Computed values

- orthorhombic yttrium(III) fluoride (Pnma), bromine-for-fluorine substitution, occupying the 4c position, with site-to-neighbor distances to 3 Y and 8 F averaging 2.63 Å: HSE (remark: a charge may not be stable) photoluminescence linewidth at 300 K for recombination of a conduction-band electron with the defect in charge state +1 0.71 eV